{"formula": "FeCo₇", "sg": "P6̄m2", "xc": "DFT (PBE)", "remark": "doubtful: it includes the strain energy of another functional's geometry", "mixing energy relative to Co and Fe in the P63/mmc structure [meV atom⁻¹]": 8.527}
{"formula": "Ti", "sg": "Cmcm", "xc": "WC", "electronic DOS in a window of about ±0.4 eV centered on the Fermi energy [states/eV per atom]": 1.263}
{"formula": "Cd₂SSe (112̄0)", "sg": "R3m", "case": "thickness t = 6.3 Å", "xc": "DFT (PBEsol)", "average distance from each atom to its closest neighbor [angstrom]": 2.507, "slab thickness between the outermost nuclei [angstrom]": 4.679, "min. internuclear distance [angstrom]": 2.454}
{"formula": "Ta₂O₅", "sg": "Cmmm", "case": "neutral Ta-site vacancy, simulation box of 28 atoms", "xc": "DFT (PBE)", "remark": "doubtful: the moment doesn't fit the electron count, so bands are partly filled on this k-mesh", "total magnetization of the cell [μB]": 2.112, "largest atomic spin magnetic moment [μB]": 0.833}
{"formula": "CrFe4", "sg": "C2/m", "case": "(100) surface, 11.4 Å film", "xc": "DFT (PBEsol)", "net spin moment [Bohr magnetons per atom]": 1.70}
{"formula": "RhPb₂ (101)", "sg": "I4/mcm", "case": "thickness t = 11.0 Å", "xc": "DFT (r2SCAN)", "surface energy per unit area [J m-2]": 0.60}
{"formula": "γ-TiAl (110)", "sg": "P4/mmm", "case": "thickness t = 6.0 Å", "xc": "PET-MAD-S 1.6 (machine-learned potential)", "surface energy per unit area [J m-2]": 1.93}
{"formula": "WMo₂S₆", "sg": "Cm", "case": "nanosheet, number of layers: 2", "xc": "DFT (PBE)", "remark": "doubtful", "electron affinity (EA) [eV]": 4.21}
{"formula": "BiSb3Se2Te4", "sg": "Cm", "xc": "PBE+D3(BJ)", "V/N [A^3/atom]": 30.3}
{"formula": "Mg₂SnSiN₄", "sg": "I4̄", "case": "neutral Mg-site vacancy (site 1 of 2), simulation box of 32 atoms", "xc": "DFT (PBE)", "average outward displacement of the defect's nearest neighbors [angstrom]": 0.202, "max. displacement of host atoms [angstrom]": 0.204}
{"formula": "Pd₂InAs", "sg": "Pmn2₁", "xc": "DFT (LDA)", "formation energy [eV per atom]": -0.47}
{"formula": "InGa₃S₄", "sg": "P3m1", "case": "Sb substitutional on S (site 1 of 4), substituted fraction x = 1/16", "xc": "PBE+D3(BJ)", "remark": "doubtful: the moment doesn't fit the electron count, so bands are partly filled on this k-mesh", "computed width of the largest electronic gap close to EF [eV]": 0.417, "computed energy gap between occupied and unoccupied states [eV]": 0.000}
{"formula": "SrNbO₃", "sg": "C2/m", "case": "N substitutional on O (4-fold site), substituted fraction x = 1/18", "xc": "DFT (PBEsol)", "electronic DOS in a window of about ±0.4 eV centered on the Fermi energy [states/eV per atom]": 0.223}
{"formula": "Bi2SeTe2", "sg": "R3m", "case": "sheet, 1 layer", "xc": "hybrid DFT (HSE06)", "computed min. direct gap [eV]": 1.845, "experiment": "Bi2SeTe2 (R-3m): band gap 0.3 eV (n-type)"}
{"formula": "MoSeTe", "sg": "P6₃mc", "case": "nanosheet, 1L", "xc": "DFT (LDA)", "remark": "doubtful", "IP [eV]": 5.05}
{"formula": "rock-salt SnSe (110)", "sg": "Fm3̄m", "case": "thickness t = 6.3 Å", "xc": "DFT (PBEsol)", "surface energy per unit area [J m-2]": 0.56}